[HSE06] RhBiS2 (R-3m), neutral Bi-on-S antisite, 28-atom cell, from the pure elements (remark: doubtful: it includes the strain energy of another functional's geometry): formation energy E_f = 2.4 eV
[r2SCAN+SOC] Ta4Nb2C3 (P3m1): N(E) within ~0.4 eV of EF = 0.263 states/eV per atom
[HSE06] Ag2CdGeS4 (#31), silicon atom occupying a germanium lattice site (Si_Ge), 1 of 4 replaced: ΔE_sub = -1.0 eV
[HSE06] ZrAuIn, (10-10) film, about 12 Å thick (on the ordered crystal's own axes), with Pd for the outermost Au: N(E) within ~0.2 eV of EF = 0.490 states/eV per atom